DFT results

SrErS2 (R-3m) by r²SCAN → twice the first moment of the Eliashberg function α²F(ω) in r2SCAN 135 meV², logarithmic moment ω_log of the Eliashberg spectral function at the r2SCAN level 16.3 meV
tetragonal BGaGe3O12SiTl2 (I-4) by r²SCAN → modulus of rigidity (G) 26 GPa, Young's modulus E 67 GPa
monoclinic Co2Ge5Li3Ni3ScTi4 (C2) by r²SCAN → E_form -0.61 eV per atom
CdZn3Sb8O16 (C2) by r²SCAN+rVV10 → E_form -1.46 eV per atom
Th2Te5 (C2/m) by r²SCAN+D4 → bulk elastic modulus 35 GPa
triclinic B2HgO5Sr (P-1) by r²SCAN → modulus of rigidity (G) 23 GPa, Young's modulus E 60 GPa
rhombohedral Ca3GeN3 (R-3), (2-1-13) facet by r²SCAN → surface energy γ 1.12 J m⁻²
zincblende magnesium telluride by Meep, on r²SCAN+rVV10 with the gap of HSE06 → polarization extinction ratio (PER) of the wire grid at 248 nm 56.6 dB, transmittance of the wire-grid polariser at a wavelength of 248 nm 25 %
RhPS (R3) by HSE06, on the structure from r²SCAN+rVV10, of the electrons alone, at long wavelengths → optical birefringence from the HSE06 hybrid functional 0.013, refractive index from the HSE06 hybrid functional 3.675
rhombohedral C10Mo4Sc4TaTi (R-3m), (10-11) facet by r²SCAN → surface energy γ 2.57 J m⁻²
trigonal Ge2InSe (P3m1) by HSE06+D3 → volume per atom 25.2 Å^3/atom
half-Heusler NiSbY by r²SCAN → modulus of rigidity (G) 61 GPa, Young's modulus E 152 GPa